DFT results

Q: What does r²SCAN give for F substituting for O (site 5 of 8) in Hf2SnGeO8 (Pm) (1 in 16)?
A: The substitution energy is 0.74 eV.

Task: estimate the r2SCAN+rVV10 result for a Pb substitutional on Ag in RbAgZnSe₂ (No. 12) (1 out of 6).
Answer: substitution energy 0.86 eV